First-principles data

Formula & Symmetry & Functional & Total magnetic moment per atom [μB per atom] \\
\hline
MgScTi$_3$V$_3$N$_8$ & R$\bar{3}$m, #166 & r²SCAN & 0.00 \\
MgTi(BO$_3$)$_2$ & R$\bar{3}$, #148 & r2SCAN+U & 0.00 \\
V$_2$CS$_2$ & R$\bar{3}$m, #166 & r²SCAN & 0.00 \\
Sn2IrO6 & Pbcn & r2SCAN+rVV10 & 0.00 \\
Ir-Bi compound Ir$_5$Bi & C2/m, #12 & r²SCAN & 0.00 \\
calcium magnesium oxide & C2/m, #12 & r2SCAN+rVV10 & 0.00 \\
copper(II) oxide & P4$_2$/m, #84 & r2SCAN+U & 0.00 \\
BiGaO2(CO3) & C2/m & r2SCAN+rVV10 & 0.00 \\